wurtzite GaN [No. 186], oxygen–vacancy complex (O_N–v_N), most favourable atomic arrangement for each defect charge by DD-r²SCAN (remark: not checked against measurements) → transition level ε(1+/0) measured from the VBM 2.85 eV, rate of change with pressure of E_T − E_V for the (+1/0) level -3 meV/GPa, pressure coefficient of the (+1/0) transition level relative to the conduction band, as depth below the CBM 40 meV/GPa
monoclinic HfO2 [No. 14], palladium-for-hafnium substitution, M_tot = 1 μ_B at q = -1, M_tot = 0 μ_B at q = -2, metastable state at q = -2 by r2SCAN meta-GGA (remark: a lower electronic state was found; this method missed its lab check) → transition level ε(1-/2-) measured from the VBM 2.82 eV, transition level ε(1-/2-) measured down from the CBM 1.77 eV
an extra Cu atom in hydrogenated amorphous silicon carbonitride (SiCN:H) with 39% H, mean over cells' lowest sites by HSE06 on r²SCAN geometries (remark: not checked against measurements; the glass is a bond-switching model; an electronic state is unsure; inside a band) → transition level ε(2+/1+) measured from the VBM -0.32 eV
Zn on Ge's site in free-standing monolayer GeSe (puckered) by rev-vdW-DF2 (remark: an unsure charge correction; such values missed their lab check) → transition level ε(1-/2-) measured from the VBM 1.52 eV, transition level ε(1-/2-) measured down from the CBM -0.33 eV, position of the -1/-2 defect transition level relative to E_vac -3.19 eV
Si_S point defect in suspended monolayer 2H-MoS2 by r²SCAN+rVV10 + SOC (remark: such values missed their lab check) → transition level ε(0/1-) measured from the VBM 0.78 eV, transition level ε(0/1-) measured down from the CBM 0.95 eV, position of the 0/-1 defect transition level relative to E_vac -5.35 eV, transition level ε(1-/2-) measured from the VBM 2.38 eV, transition level ε(1-/2-) measured down from the CBM -0.65 eV, position of the -1/-2 defect transition level relative to E_vac -3.75 eV
α-Si3N4 [No. 159], boron-for-silicon substitution, 6c site, 4-fold coordinated by nitrogen, average site–N distance 1.73 Å by r²SCAN with HSE06 band edges + a polaron self-interaction correction (remark: the host's gap may be too narrow; this method missed its lab check) → transition level ε(0/1-) measured from the VBM 1.27 eV, transition level ε(0/1-) measured down from the CBM 4.86 eV
In on Bi's site in free-standing monolayer BiOCl by r²SCAN+rVV10 (remark: one charge is never the lowest in HSE06 (negative U); such values missed their lab check) → transition level ε(0/1-) measured from the VBM 3.04 eV, transition level ε(0/1-) measured down from the CBM 0.16 eV, position of the 0/-1 defect transition level relative to E_vac -4.67 eV, transition level ε(1-/2-) measured from the VBM 2.90 eV, transition level ε(1-/2-) measured down from the CBM 0.30 eV, position of the -1/-2 defect transition level relative to E_vac -4.81 eV
4H-SiC [P63mc], interstitial Mo, in its lowest form at each charge by DD-r²SCAN (remark: not checked against measurements) → transition level ε(1+/0) measured from the VBM 2.04 eV, rate of change with pressure of E_T − E_V for the (+1/0) level -3 meV/GPa, pressure coefficient of the (+1/0) transition level relative to the conduction band, as depth below the CBM 6 meV/GPa
cubic SrTiO3 [Pm-3m], Fe on Sr's site by HSE06 hybrid DFT (remark: less sure for a partly filled d or f shell; the host's gap is unsure; this method missed its lab check) → transition level ε(2+/1+) measured from the VBM 0.76 eV, transition level ε(2+/1+) measured down from the CBM 2.57 eV, transition level ε(1+/0) measured from the VBM 2.05 eV, transition level ε(1+/0) measured down from the CBM 1.28 eV
α-Al2O3 [No. 167], bromine-for-oxygen substitution, total magnetic moment 0 μB for q = +1 and 1 μB for q = 0 by HSE06 hybrid DFT (remark: one charge is never the lowest (negative U)) → transition level ε(1+/0) measured from the VBM 8.00 eV, transition level ε(1+/0) measured down from the CBM 0.11 eV
HfZrO4 [Cmmm], F on O's site, on the 4g site with 1 Hf + 2 Zr neighbours at a mean 2.10 Å by DD-RSH-CAM (remark: a lower state may be missing; this method missed its lab check) → transition level ε(1+/0) measured from the VBM 5.88 eV, transition level ε(1+/0) measured down from the CBM 0.58 eV
zinc-blende InP [No. 216], carbon-for-phosphorus substitution by HSE06 + a hydrogenic model with r²SCAN's band mass (remark: not checked against measurements) → transition level ε(0/1-) measured from the VBM 0.04 eV, transition level ε(0/1-) measured down from the CBM 1.37 eV [experiment: InP (F-43m): defect level above the valence band = 43 meV, or 0.043 eV (for C, acceptor, photoluminescence), defect level above the valence band = 41.3 meV (for C, acceptor)]
alpha-quartz SiO2 [P3221], Ir on Si's site, net spin 3 μB at charge 0 and 2 μB at charge -1, in a metastable form at charge -1 by r2SCAN meta-GGA (remark: this method missed its lab check) → transition level ε(0/1-) measured from the VBM 3.70 eV, transition level ε(0/1-) measured down from the CBM 2.91 eV
ferroelectric orthorhombic ZrO2, rhodium-for-zirconium substitution by DD-RSH-CAM (remark: less sure for a partly filled d or f shell) → transition level ε(2+/1+) measured from the VBM 1.09 eV, transition level ε(2+/1+) measured down from the CBM 5.38 eV, transition level ε(1+/0) measured from the VBM 1.70 eV, transition level ε(1+/0) measured down from the CBM 4.77 eV, transition level ε(0/1-) measured from the VBM 2.33 eV, transition level ε(0/1-) measured down from the CBM 4.13 eV
h-BN [P63/mmc], Rh on B's site by r²SCAN+rVV10 with HSE06 band edges (remark: less sure for a partly filled d or f shell; the host's gap may be too narrow) → transition level ε(1+/0) measured from the VBM 1.39 eV, transition level ε(1+/0) measured down from the CBM 4.12 eV, transition level ε(0/1-) measured from the VBM 3.77 eV, transition level ε(0/1-) measured down from the CBM 1.74 eV, transition level ε(1-/2-) measured from the VBM 4.74 eV, transition level ε(1-/2-) measured down from the CBM 0.77 eV
YAG (Y3Al5O12) [No. 230], silicon-for-aluminum substitution, 24d Wyckoff site with 4 oxygen neighbors, average site–O distance 1.77 Å by HSE06 hybrid DFT (remark: the host's gap may be too narrow; this method missed its lab check) → transition level ε(1+/0) measured from the VBM 6.01 eV, transition level ε(1+/0) measured down from the CBM 0.28 eV